PET-MAD (a learned potential) gives the (20$\bar{2}$1) ruthenium grain boundary containing an interstitial carbon impurity in cavity 1 a mean segregation energy ΔE$_{seg}$ per point defect of -0.851 eV, a grain boundary energy of 0.255 J m⁻² and an excess volume per unit area of 0.293 angstrom.
a tunnelling model on r2SCAN (VASP, relaxed) gives S for Ge in the film (site 10, with 6 Ti and 1 Ge as neighbours) at a contact of amorphous Ti0.50(Si,Ge)0.50 on Si0.5Ge0.5, wide sample 3 a base-10 logarithm of the contact resistivity in Ω·cm² of -8.94.
r2SCAN (our DFT code, on a learned potential's structure) gives a Σ11(113) grain boundary in Ir with P for its roomy atom a specific resistance of 1.274 fΩ m².
PET-MAD (a learned potential) gives Si(110)/SiO$_2$ interface model A at -1.2% strain with B migrating along CH$_2$-Si(IV)-CH$_2$ around site 42 (CH$_2$ substituted for both O atoms, Si-O-Si angles 164° and 121°) a reaction energy of the hop of 1.57 eV and an E$_{mig}$ of 1.91 eV.
HSE06 hybrid DFT gives P hopping along Si²⁺-O-Si²⁺ at a thick Si(001)/SiO2 interface, model D (across 19: Si-O-Si 147°) at +0.5% strain a formation energy (reference: atom in c-Si) of 2.58 eV and a reaction energy of the hop of 0.00290 eV.
PET-MAD (a learned potential, unrelaxed) predicts that B substituting for Si on the film side of the a-Ti$_{0.33}$(Si,Ge)0.67/Si$_{0.5}$Ge$_{0.5}$ contact (site 7, coordinated to 4 Ti, 2 Ge and 2 Si, sample 4) has a segregation energy relative to the bulk of -0.259 eV.
a tunnelling model on r2SCAN (our DFT code, unrelaxed) gives the B-for-Si substitution at plane 5, site 8 (4-fold coordinated by Si) in wide sample 1 of the a-Ti$_{0.50}$Si$_{0.50}$-on-Si contact a base-10 logarithm of the contact resistivity in Ω·cm² of -9.10.
PET-MAD (a learned potential, unrelaxed) gives Se_Si at the a-Co$_{0.50}$Si$_{0.50}$/Si contact (sample 2, plane 1, site 2, neighbours: 2 Co, 3 Si) a segregation energy relative to the bulk of -1.53 eV.
OrbMol (a learned potential, on PBE0 structures) gives the insertion reaction CF$_2$ + H$_3$Si–F → H$_3$Si–CF$_2$–F a barrier to insertion of 75.83 kJ mol⁻¹ and a ΔE$_r$ of -77.54 kJ mol⁻¹.
PET-OMATPES (a learned potential) gives the N-doped Co Σ5(210) grain boundary (interstitial site 1, 2× cell) a mean segregation energy ΔE$_{seg}$ per point defect of -0.529 eV, a grain boundary energy of 1.21 J m⁻² and an excess volume per unit area of 0.380 angstrom.
HSE06 (our DFT code) predicts that an oxygen adlayer on an Ir(111) slab strained by +2% has an O chemisorption energy at 1/4 ML of -1.33 eV and an adsorption-induced work-function shift ΔΦ at θ = 1/4 ML of 0.42 eV.
CCSD(T) at the basis limit gives the reaction between F$_2$(HO)Si-OCH$_3$ and HF an energy barrier of 0.600 eV and an energy change of the reaction of -0.275 eV.
PET-MAD (a learned potential) predicts that Ge hopping along Si¹⁺-Sn(for Si²⁺)-O at a Si(110)/SiO2 interface, model D (entry 71: Si-Si 2.49 Å, Si-O-Si 163°) at +2.0% strain has a formation energy (reference: atom in c-Si) of 2.84 eV and a reaction energy of the hop of -1.25 eV.
r2SCAN (our DFT code, relaxing) predicts that a Σ19(116) boundary in copper with the atom at its large-volume site removed has a mean segregation energy ΔE$_{seg}$ per point defect of -0.161 eV, a grain boundary energy of 1.22 J m⁻² and an excess volume per unit area of 0.532 angstrom.
OrbMol (a learned potential, on PBE0 structures) gives CF2 leaving F(H3SiO)2Si-CF3 an energy barrier of 1.284 eV and an energy change of the reaction of 0.554 eV.
a tunnelling model on HSE06 + SOC gives a substitutional gallium impurity at the a-Ti$_{0.50}$(Si,Ge)0.50-on-Si$_{0.5}$Ge$_{0.5}$ contact (sample 4, atomic plane 3, Si site 1, first shell of 3 Ge and 1 Si) a base-10 logarithm of the contact resistivity in Ω·cm² of -9.13.
HSE06 (CP2K, on relaxed structures) predicts that O hopping along Si⁴⁺-O-Si⁴⁺ in amorphous SiO2, model D (across 40: Si-O-Si 142°) has a reaction energy of the hop of -0.00432 eV and an E$_{mig}$ of 1.57 eV.
PET-MAD (a learned potential) predicts that a (20$\bar{2}$3) GB in Ru with interstitial O at site 3, S substituting for Ru at the expanded site and the Ru atom at the compressed site removed has a mean segregation energy ΔE$_{seg}$ per point defect of -1.36 eV, a grain boundary energy of 0.547 J m⁻² and an excess volume per unit area of 0.979 angstrom.
CCSD(T) at the basis limit predicts that the reaction of HF and H2O with F3Si-OH has an energy barrier of -0.018 eV and an energy change of the reaction of -0.317 eV.
r2SCAN (VASP, relaxed, arrangements: 3) gives interfacial C in -5.6%-strained Si(110)/SiO$_2$ (hop path Si⁰→Si³⁺→O, model A, entry #8: r(Si–Si) = 2.34 Å, θ(Si–O–Si) = 134°) a formation energy (reference: atom in c-Si) of 0.344 eV and a reaction energy of the hop of 4.17 eV.
HSE06 (VASP, unrelaxed) gives Sb_Si at the a-Co$_{0.50}$Si$_{0.50}$/Si contact (plane 2, site 1, 4 Si neighbours, sample 2) a segregation energy relative to the bulk of -1.15 eV and a change in n-type Schottky barrier height of -0.631 eV.
PET-MAD (a learned potential) gives a Σ5(210) grain boundary in Ir with P at interstitial site 1 and C at interstitial site 2 (2-fold supercell) a mean segregation energy ΔE$_{seg}$ per point defect of -1.21 eV, a grain boundary energy of 0.213 J m⁻² and an excess volume per unit area of 0.843 angstrom.
r2SCAN meta-GGA predicts that a Σ13(320) grain boundary in Mo with S for its tight atom has a mean segregation energy ΔE$_{seg}$ per point defect of -2.46 eV, an excess volume per unit area of 0.464 angstrom and a specific resistance of 0.8466 fΩ m².
BEEF-vdW (Quantum ESPRESSO) gives O$_2$ on an Os monolayer on Ni(111) under +7% strain with 3/4 ML of preadsorbed O (remark: may be unconverged) an initial work function before O$_2$ adsorbs of 6.39 eV.